Simulation summary

a-InGaZnO4 cooled at a rate of 270 × 10¹² K/s, O atom (of a hydroxyl; neighbours In at 2.22 Å (which has 6 O), In at 2.24 Å (3 O), Zn at 2.24 Å (5 O); H at 0.967 Å; 0.97 Å from the defect) at interstitial H (charge -1; as a hydroxyl; nearest metals Zn at 2.5 Å, In at 2.5 Å, In at 2.7 Å, Zn at 2.7 Å and Zn at 2.8 Å) by r²SCAN (remark: such values missed their lab check; a learned potential made the glass; the structure isn't a minimum in HSE06; it may ionize in a larger cell; metals trap two of the electrons, and in HSE06 such forms are almost never as stable as charge +1; includes a lasting rearrangement of the glass) -> quadrupole coupling C_Q of ¹⁷O -6.11 MHz, field-gradient asymmetry η 0.34